Calculated properties

compound  space group  functional  magnetic moment [Bohr magnetons per atom]
Fe7O9F3  P1  r2SCAN+U  0.3
MgMnFeO4  Imma  r2SCAN+U  0.0
NiSc6Si2  P-62m  PBE  0.3
inverse perovskite SrLiF3  -  r2SCAN  0.0
B2 MnNi  Pm-3m  r2SCAN  2.4
GaTl2Pd3Lu3  Amm2  r2SCAN  0.0
Ga2Fe3Li5O10  Pm  r2SCAN+U  0.0
BHS  P3m1  r2SCAN  0.0
NbBaKO4  C2/m  r2SCAN  0.0
Be2Au  Fd-3m  r2SCAN  0.0
tetragonal K2SnCl6  P4/mnc  PBE  0.0
ReZrB  P-62m  r2SCAN  0.0
IrScGe  Pnma  PBE  0.0
In2AgNaS4  R-3m  r2SCAN+rVV10  0.0
CuLiS  P1  HSE06  0.0
PbGeF8  C2/m  r2SCAN  0.0